1. amorphous In-Ga-Zn oxide (In:Ga:Zn = 2:3:1), O atom (bonded to 2 In and 2 Zn; 3.16 Å from the defect) at an O vacancy (charge +2; the missing O was bonded to 2 Ga and 1 Zn; nearest metals Ga at 1.7 Å, Ga at 2.3 Å, Zn at 2.5 Å, Ga at 3.4 Å and Zn at 3.7 Å): r2SCAN meta-GGA (remark: such values missed their lab check; a learned potential made the glass; includes a lasting rearrangement of the glass) ¹⁷O NMR quadrupolar coupling parameter C_Q 2.41 MHz, quadrupolar asymmetry 0.87